Calculated properties

r²SCAN run on Ga2AlPSb2 (P3m1), -0.75% uniaxial strain along [1-100] finished: strain averaged over the two transverse directions = 0.175 %
HSE06 run on NiAl2 (Pnnm), on the lattice of NiSi2 finished: density of states N(E) averaged over approximately EF ± 0.4 eV = 0.371 states/eV per atom, largest normal-mode wavenumber at the simulation cell's Brillouin-zone center = 471.6 cm-1
HSE06 run on Y2HfTi3Ir4 (C222), +1.6% uniaxial strain along [100] finished: density of states N(E) averaged over approximately EF ± 0.2 eV = 0.730 states/eV per atom, strain energy per atom = 2.347 meV/atom, uniaxial stress (tension positive) = 2.334 GPa
PET-OMat-S (machine-learned potential) run on Al2S2Se (I41md) finished: bulk modulus K = 28 GPa
r²SCAN run on BaCaI4 (Cmmm) finished: largest normal-mode wavenumber at the simulation cell's Brillouin-zone center = 174.8 cm-1
HSE06 run on RuGe2Al6 (P-62m) finished: calculated energy gap = 0.00 eV
HISS run on Be2Nb (P6/mmm) finished: bulk modulus K = 175 GPa
PBEsol run on PbRuTeO6 (P312), +2% biaxial strain in the (0001) plane (remark: without LO-TO splitting) finished: highest Γ-point phonon frequency = 628 cm-1
r2SCAN+D3(BJ) run on MgCd2S3 (P-3m1), +4.5% biaxial strain in the (0001) plane finished: static dielectric constant = 30.1
PBEsol run on BaIn2PbCl6 (R3) finished: ΘD (elastic) = 97.92 K
SevenNet-0 (machine-learned potential) run on Fe2Co3Pd (P4mm) (remark: doubtful: it relaxed to a cell whose proportions differ from the given one's by over 8%) finished: shear modulus (VRH average) = 37.86 GPa, E_Hill = 101.4 GPa, elastic stiffness coefficient c11 = 165.7 GPa, elastic stiffness coefficient c12 = 47.65 GPa, elastic stiffness coefficient c13 = 126.4 GPa, elastic stiffness coefficient c33 = 167.6 GPa
SevenNet-l3i5 (machine-learned potential) run on AgCuCl6 (R-3) (remark: doubtful: it relaxed to a cell whose proportions differ from the given one's by over 8%) finished: V/N = 25.2 Å³/atom